Computed values

rhombohedral LiNbO₃ (11-20) with a hexagonal NbN (10-10) overlayer by r2SCAN+rVV10 -> minimum distance across the interface d_min 2.02 Å, interfacial dipole energy 0.145 eV
cubic Mg₂Sn (111) with a cubic Al (111) overlayer by r2SCAN+rVV10 (remark: this method failed a lab check: work of separation) -> W_sep 0.978 J/m2
tetragonal SnO (001)/cubic CdSe (100) interface by r2SCAN+rVV10 with HSE06 band edges -> valence band offset of the film with respect to the substrate 0.694 eV, conduction band offset of the film with respect to the substrate -0.454 eV
orthorhombic ZnCl₂ (110) with a trigonal Sc₂C (0001) overlayer, fit 3 by r2SCAN+rVV10 (remark: this method failed a lab check: work of separation) -> W_sep 2.46 J/m2